Calculations on a N–C defect pair (N_i–C_i) in silicon-I (charge 0, spin 1/2, about Cs symmetry, nucleus: N with 3 Si at 1.72 to 1.77 Å, part of the defect, 2.56 Å from the atom with the most spin) with HSE06 hybrid DFT yield an isotropic ¹⁴N hyperfine coupling a of -1.05 MHz, an axial ¹⁴N hyperfine coupling b (A∥ = a + 2b) of 0.21 MHz, a quadrupole coupling eQVzz/h of ¹⁴N of -1.92 MHz, a field-gradient asymmetry η of 0.47, a net spin on the atom (in its Voronoi cell) of -0.002 electrons and a net p spin on the atom (in its PAW sphere) of -0.003 electrons.